Computed values

compound	system	theory	remark	C_Q (e²qQ/h) of ¹⁷O [MHz]	EFG asymmetry parameter η
amorphous InGaZnO₄ quenched at 3 K/ps	O atom (bonded to 4 In; to 4 In and 1 Zn without the defect; 2.63 Å from the defect) at an O vacancy holding two H (charge 0; as two H on metals; the missing O was bonded to 2 In and 1 Ga; nearest metals Ga at 1.9 Å, In at 2.0 Å, In at 2.5 Å, Zn at 3.1 Å and Ga at 3.4 Å)	r2SCAN meta-GGA	such values missed their lab check; a learned potential made the glass	3.04	0.58